Calculated properties

Sc2B2S (P-6m2) was studied in r2SCAN meta-GGA, where its E_f equals -1.31 eV atom⁻¹.
Within r2SCAN meta-GGA, Pd4Cu5Ge (P-1) is found to have an E_f of -0.21 eV atom⁻¹.
AgCuSb2Se4 (P21/c) was studied in r2SCAN meta-GGA, where its E_f equals -0.23 eV atom⁻¹.
Ra₃Ac(BO₃)₃ (R-3) was studied in r2SCAN meta-GGA, where its E_f equals -3.05 eV atom⁻¹.
Within r2SCAN meta-GGA, Sr₃NdO₄ (Pm-3m) is found to have an E_f of -2.92 eV atom⁻¹.
Within r2SCAN0, Cs4Al2O4(O2) (C2/m) is found to have an E_f of -2.17 eV atom⁻¹.
Within r2SCAN meta-GGA, In₃O₃N (R-3m) is found to have an E_f of -1.31 eV atom⁻¹.
Within r2SCAN meta-GGA, LaNb₂B₆ (Immm) is found to have an E_f of -0.60 eV atom⁻¹.
Within r2SCAN+rVV10, ZnSn2O3 (Imm2) is found to have an E_f of -1.40 eV atom⁻¹.
Within r2SCAN meta-GGA, CoNi (R-3m) is found to have an E_f of 0.02 eV atom⁻¹.
Within r2SCAN meta-GGA, Ta2O3 (R-3) is found to have an E_f of -2.60 eV atom⁻¹.
Rb2HfO3 (P21) was studied in r2SCAN0, where its E_f equals -2.62 eV atom⁻¹.
Within r2SCAN meta-GGA, Fe₂NiH (P-3m1) is found to have an E_f of 0.04 eV atom⁻¹.
Mg3V2O8 (R-3m) was studied in HSE06 hybrid DFT, where its E_f equals -2.66 eV atom⁻¹.
Within r2SCANh, CsCdAlP₂ (Cccm) is found to have an E_f of -0.57 eV atom⁻¹.
Within r2SCAN+D4, WO₂(SeO₃) (P2₁/c) is found to have an E_f of -1.62 eV atom⁻¹.